Task: estimate the DFT (PBEsol) result for Fe5Al2 (R-3m).
Answer: a-axis length 4.017 angstrom, cell parameter along the c axis 17.37 angstrom, ρ 6.835 g/cm^3, average nearest-neighbour interatomic distance 2.407 angstrom and shortest interatomic distance d_min 2.388 angstrom

Task: estimate the HSE06 hybrid DFT result for InB3N4 (P3m1).
Answer: a-axis length 2.768 angstrom, cell parameter along the c axis 9.483 angstrom, ρ 5.365 g/cm^3, average nearest-neighbour interatomic distance 1.593 angstrom and shortest interatomic distance d_min 1.475 angstrom

Task: estimate the DFT (PBEsol) result for a substitutional Gd impurity at the Nb site (Gd_Nb) in rhombohedral lithium niobate (#161) (1 in 8).
Answer: a-axis length 5.168 angstrom, cell parameter along the c axis 13.99 angstrom, average of the 6 shortest interatomic distances from the doping site 2.191 angstrom and relative change in mean atomic volume 2.480 %

Q: What does r2SCAN meta-GGA give for SnGe14Si (#156)?
A: The a-axis length is 4.036 angstrom and the cell parameter along the c axis is 26.51 angstrom.

Q: What does r2SCAN meta-GGA give for Ti substituting for Sb (6-fold site) in Sb4Te3 (R-3m) (1 in 16)?
A: The a-axis length is 4.293 angstrom, the cell parameter along the c axis is 43.27 angstrom, the average of the 6 shortest interatomic distances from the doping site is 2.887 angstrom and the relative change in mean atomic volume is -0.870 %.

Task: estimate the r2SCAN meta-GGA result for a substitutional Ru impurity at the Si site (Ru_Si) (site 2 of 5) in 15R-silicon carbide (1 in 20).
Answer: a-axis length 3.092 angstrom, cell parameter along the c axis 37.95 angstrom, average of the 4 shortest interatomic distances from the doping site 1.985 angstrom and relative change in mean atomic volume 1.391 %

Q: What does r2SCAN meta-GGA give for PdNi3GeSi (#156)?
A: The a-axis length is 3.952 angstrom and the cell parameter along the c axis is 5.325 angstrom.

Task: estimate the r2SCAN meta-GGA result for a substitutional In impurity at the Ge site (In_Ge) in Ni2GeO4 (nickel germanate) (#141) (1 in 4).
Answer: a-axis length 5.850 angstrom, cell parameter along the c axis 8.367 angstrom, average of the 4 shortest interatomic distances from the doping site 2.043 angstrom and relative change in mean atomic volume 2.862 %